CaKAs (P6_3/mmc); r2SCAN+rVV10; D_calc 3.21 g/cm³; ΔE vs. competing phases 77 meV atom⁻¹; cohesive energy of the solid 3.02 eV atom⁻¹
CuBeGeO4 (Pccm); DFT-r2SCAN; largest site-resolved magnetic moment 0.66 μB; magnetization 0.00 T; energy change from FM to the most stable non-FM ordering -20.7 meV per magnetic atom
AuAg2TlS2 (C2/m); r2SCAN+rVV10; formation energy -0.18 eV atom⁻¹
Sr2SbI (I4_1/amd); r2SCAN+rVV10; net spin moment 0.00 μ_B/atom